[DFT-r2SCAN] c-elemental silicon, N at an interstitial site (Nᵢ) (remark: may be far off, from a poor partition): Bader charge of the N atom in charge state +1 = -2.43 e, Bader charge of the N atom in charge state 0 = -2.44 e, Bader charge of the N atom in charge state -1 = -2.16 e
[r2SCAN+rVV10] hydrogen-covered (0001) surface of 4H-SiC, neutral N atom on Si's site, 0.98 nm² cell (remark: the dopant has lost some of that site's bonds; charges from the smooth valence density): Bader charge of the N atom (in the fifth atomic layer) = -0.71 e